DFT (PBEsol) predicts that an In atom occupying a W lattice site (In<sub>W</sub>) (site 2 of 2) in monoclinic tungstia (space group P2<sub>1</sub>/c) (1 in 8) has a maximum local spin moment of 0.502 μB. PET-MAD-S 1.6 (machine-learned potential) predicts that the PdScP (010) surface (space group Pnma) (7.6 Å film) has a surface energy γ of 1.83 J/m^2. GAM gives a neutral Mg monovacancy (V<sub>Mg</sub>) in ZnRh<sub>2</sub>Y<sub>3</sub>Mg<sub>3</sub> (space group P31m) (27-atom cell, from the pure elements) (remark: doubtful: it includes the strain energy of another functional's geometry) a defect formation energy of 0.25 eV. r²SCAN+SOC predicts that a neutral Pd monovacancy (V<sub>Pd</sub>) (site 2 of 2) in Pd<sub>2</sub>Ca<sub>5</sub>Ge (space group Fmmm) (32-atom cell) has an electronic density of states near the Fermi level (within about 0.4 eV) of 0.538 states/eV per atom. LAK gives Hf5Ru6Sn (space group Immm) an electronic density of states near the Fermi level (within about 0.4 eV) of 0.097 states/eV per atom. DFT (PBEsol) gives the Ge<sub>2</sub>SeTe (010) surface (space group Cm) (4.0 Å film) a valence band maximum below the vacuum level of 4.59 eV. PET-OMat-S (machine-learned potential) predicts that a neutral As-on-Se antisite in La4As3Se (space group P2/c) (32-atom cell, from the pure elements) has a defect formation energy of 1.14 eV. AM05 predicts that RbICl<sub>6</sub> (space group R-3m) (remark: doubtful) has a conduction-band effective mass of 0.52 mₑ. DFT (PBEsol) gives the Sn<sub>2</sub>Ta (0001) surface (space group P6<sub>4</sub>22) (12.3 Å film) an electron work function of 4.28 eV. vdW-DF-C09 predicts that the (001) surface of Ti8In (space group I4/mmm) (7.8 Å film) has an electronic density of states near the Fermi level (within about 0.2 eV) of 1.439 states/eV per atom. rVV10 gives a sheet of alpha-ZrI2 (space group P21/m) (1 layer) a conduction-band effective mass of 0.64 mₑ. r²SCAN+rVV10 gives In4Al4Se3S5 (space group Pm) a ΔH<sub>f</sub> of -0.84 eV per atom. r2SCAN meta-GGA gives SrCaNi4Sn2 (space group P-6m2) a ΔH<sub>f</sub> of -0.33 eV per atom. DFT (PBEsol) predicts that the SnBa<sub>2</sub>Te<sub>3</sub> (001) surface (space group C2/c) (13.6 Å film) has a conduction band minimum below the vacuum level of 2.42 eV. r2SCAN meta-GGA predicts that the (10-10) surface of delafossite AgAlO2 (space group R-3m) (4.2 Å film) has a surface energy γ of 2.52 J/m^2. rVV10 predicts that In3Se4 (space group R-3m) has an electronic density of states near the Fermi level (within about 0.4 eV) of 0.211 states/eV per atom, a G<sub>VRH</sub> of 18.04 GPa, an isotropic Young's modulus in the Voigt–Reuss–Hill (VRH) scheme of 47.06 GPa, an elastic modulus C<sub>11</sub> of 83.66 GPa, an elastic modulus C<sub>12</sub> of 34.18 GPa and an elastic modulus C<sub>13</sub> of 23.62 GPa. HSE06 hybrid DFT gives the Pb<sub>3</sub>Mg<sub>2</sub>S<sub>4</sub>Se (11-20) surface (space group R-3m) (8.0 Å film) (remark: doubtful: the cells may differ in a second way, such as a distortion that only some of them made, so their differences needn't come from the stated change) a valence band maximum below the vacuum level of 5.46 eV. HSE06 hybrid DFT gives the (010) surface of CdSiPAs (space group Cc) (12.2 Å film) a calculated direct band gap of 1.706 eV. r2SCAN meta-GGA gives AgLaSrTe<sub>3</sub> (space group P2<sub>1</sub>/m) a ΔH<sub>f</sub> of -1.48 eV per atom. DFT (PBEsol) gives W2Si3Ge (space group Amm2) an atomic volume of 14.0 Å3/atom. r2SCAN meta-GGA predicts that a (111) film of Pb<sub>3</sub>Yb (about 8 Å thick, with Pd for the outermost Pb) (remark: doubtful: the average over energy may be far from the value at the Fermi level itself, and can even change the other way) has an electronic density of states near the Fermi level (within about 0.2 eV) of 3.188 states/eV per atom. HSEsol predicts that the (11-20) surface of Mg4Pt2InAl (space group P-6m2) (6.7 Å film) has a calculated band gap of 0.00 eV. PBE0 gives a Si atom occupying an As lattice site (Si<sub>As</sub>) (next to 3 Al and 1 B) in AlB<sub>2</sub>As<sub>3</sub> (space group P3m1) (1 in 27) (remark: doubtful) a net spin magnetic moment per cell of 0.000 μB and a maximum local spin moment of 0.000 μB. r2SCAN meta-GGA gives neutral antisite N on the Al sublattice (N<sub>Al</sub>) (next to 4 C) in NbAlCN (space group P3m1) (36-atom cell) an average nearest-neighbor outward relaxation at the defect site of 0.250 Å and a maximum host-atom displacement of 0.569 Å. DFT (PBEsol) gives the Sr<sub>3</sub>BaS<sub>4</sub> (110) surface (space group P4/mmm) (12.2 Å film) a conduction band minimum below the vacuum level of 2.20 eV. DFT (PBEsol) predicts that a neutral W monovacancy (V<sub>W</sub>) in AgW<sub>3</sub> (space group Pm-3m) (32-atom cell) has an electronic density of states near the Fermi level (within about 0.4 eV) of 0.641 states/eV per atom. DFT (PBEsol) gives a Ti atom occupying a Sc lattice site (Ti<sub>Sc</sub>) (14-fold site) in Cu<sub>2</sub>CoSc<sub>3</sub> (space group P4/mmm) (1 in 12) (remark: doubtful) a net spin magnetic moment per cell of 0.494 μB and a maximum local spin moment of 0.226 μB. BEEF-vdW predicts that a neutral Cu interstitial in MgZn5S4Se2 (space group Cm) (24-atom cell, from the pure elements) (remark: doubtful: it includes the strain energy of another functional's geometry) has a defect formation energy of 2.95 eV. rVV10 predicts that a sheet of USb<sub>2</sub>O<sub>6</sub> (space group C2/m) (1 layer) (remark: doubtful) has a direction-averaged hole mass m<sub>h</sub> (harmonic mean) of 2.445 mₑ. r2SCAN meta-GGA gives Zr<sub>3</sub>C (space group R-3m) a ΔH<sub>f</sub> of -0.51 eV per atom. DFT (PBEsol) predicts that In substituting for Hg in HgZnS2 (space group P-4m2) (1 in 8) (remark: doubtful) has a substitution energy E<sub>sub</sub> of -0.11 eV. DFT (PBEsol) predicts that a Sb atom occupying a Mg lattice site (Sb<sub>Mg</sub>) in MgLi<sub>2</sub>Cl<sub>4</sub> (space group Cmmm) (1 in 4) has a substitution energy E<sub>sub</sub> of 5.25 eV.